Computed values

We ran r2SCAN+SOC on Hf substituting for Y in YIrSi (Pnma) (25% Hf) and found that its density of states within about 0.4 eV of the Fermi level is 0.365 states/eV per atom.
We ran r2SCAN+SOC on neutral Mg$_\text{Y}$ in tetragonal MgY$_2$ScC (P4/mmm, No. 123) (supercell size: 40 atoms) and found that its density of states within about 0.4 eV of the Fermi level is 0.809 states/eV per atom.